Simulation summary

We ran r2SCAN+rVV10 on the etch step H2O2(g) → H2O (near the surface, with no covalent bond to it) + O (on the site's own Si and its neighbour Si), with the surface's Si-Si parted (the first reaction of H2O2 near the Si-Si back bond of (*Si)(*SiH)SiF2; once the site has reacted with 1 HF) on slab of Si(110) whose top-layer atoms are each capped with one H (cell area 1.25 nm²) (remark: its k-points omit Γ, so the gap may be too wide) and found that its slab valence band maximum (VBM) including surface states, relative to vacuum, before reaction is -5.50 eV and its E_LUMO (slab, before reaction, vs. vacuum) is -3.45 eV.
We ran r2SCAN+rVV10 on the reaction O-Al(iBu)2* + H → O-Al(iBu)* + isobutane (ligand's removal by a hydrogen atom; following O-H* + Al(iBu)3 → O-Al(iBu)2* + isobutane; the grafted Al is bonded to one O and one OH of the surface) on α-cristobalite SiO2(101) with 4.9 single silanols per nm² (1.63 nm² cell) and found that its highest occupied orbital energy E_HOMO of the unreacted slab (vacuum level at zero) is -5.92 eV, its pre-reaction slab LUMO (vs. vacuum) is -1.64 eV and its μ_z(TS) − μ_z(initial surface) per cell with z pointing out of the surface is 0.21 e Å.
We ran r2SCAN+rVV10 on the etch step (*Ge)(*GeH)GeF2 + HF(g) + HF(g) → (*GeH)GeF3 + *GeH + HF(g) (HF breaking the Ge-Ge back bond, with a second HF as the proton's relay; once the site has reacted with 1 HF) on slab of Ge(110) whose top-layer atoms are each capped with one H (cell area 1.36 nm²) (remark: its k-points omit Γ, so the gap may be too wide) and found that its slab valence band maximum (VBM) including surface states, relative to vacuum, before reaction is -5.24 eV, its E_LUMO (slab, before reaction, vs. vacuum) is -3.19 eV, its highest occupied orbital energy ε_HOMO of the slab relative to E_vac (post-step, any volatile product removed) is -5.77 eV and its vacuum-referenced energy of the slab's lowest unoccupied state after reaction and desorption of any volatile product is -3.71 eV.